Ba$_{2}$CuO$_{2}$Se (#123) was studied in r2SCAN, where its N_5d(E$_{F}$) of Ba in states/(eV·Ba atom) equals 0.031, its N_3d(E$_{F}$) of Cu in states/(eV·Cu atom) equals 0.11, its N_2p(E$_{F}$) of O in states/(eV·O atom) equals 0.030 and its N_4p(E$_{F}$) of Se in states/(eV·Se atom) equals 0.58.

Within r2SCAN+U, Sr$_{3}$LaBiCu$_{2}$HgO$_{10}$ (#1) is found to have a N_4d(E$_{F}$) of Sr in states/(eV·Sr atom) of 0.003, a N_5d(E$_{F}$) of La in states/(eV·La atom) of 0.004, a N_4f(E$_{F}$) of La in states/(eV·La atom) of 0.006, a N_6s(E$_{F}$) of Bi in states/(eV·Bi atom) of 0.20, a N_6p(E$_{F}$) of Bi in states/(eV·Bi atom) of 0.015 and a N_3d(E$_{F}$) of Cu in states/(eV·Cu atom) of 0.14.

Pd6Ag5Ga (Immm) was studied in r2SCAN, where its N_4d(E$_{F}$) of Pd in states/(eV·Pd atom) equals 0.18, its N_4d(E$_{F}$) of Ag in states/(eV·Ag atom) equals 0.051, its N_4s(E$_{F}$) of Ga in states/(eV·Ga atom) equals 0.074 and its N_4p(E$_{F}$) of Ga in states/(eV·Ga atom) equals 0.30.

Within r2SCAN, LaIrInGa$_{4}$ (#123) is found to have a N_4p(E$_{F}$) of Ga in states/(eV·Ga atom) of 0.21.